- Ba5Sb2OS (P4/mmm, No. 123): r²SCAN theoretical smallest direct gap 0.921 eV
- In3BP4 (Amm2, No. 38), fixed Ga3BP4 cell: v2-sregTM theoretical smallest direct gap 0.292 eV
- Au2CdI4 (I-42m, No. 121), fixed Ag2CdI4 cell: HSE06 theoretical smallest direct gap 1.894 eV
- LiSi2Sb3 (Imm2, No. 44): HISS (remark: doubtful) theoretical smallest direct gap 0.434 eV
- ordered Sr0.5Ca0.5O (P4/mmm, No. 123), at a pressure of 2 GPa: HSE06 theoretical smallest direct gap 4.924 eV
- GaBi3Se3Te3 (Pm, No. 6): r²SCAN+rVV10 theoretical smallest direct gap 0.696 eV
- Pb2TeI2 (R-3m): HSE06 theoretical smallest direct gap 2.011 eV
- Cs6OPo2 (P-3m1, No. 164): DD-PBE0 theoretical smallest direct gap 2.776 eV
- CdGa4P4S (R3m): LDA theoretical smallest direct gap 1.200 eV
- BaSrMgB2O6 (Cm, No. 8): HISS theoretical smallest direct gap 7.433 eV
- Al2BNP2 (Cm, No. 8), fixed Ga2BNP2 cell: LDA theoretical smallest direct gap 0.354 eV
- BeZnSTe (R3m, No. 160), under uniaxial strain of +1.6% in the [0001] direction: LDA (VWN) theoretical smallest direct gap 0.780 eV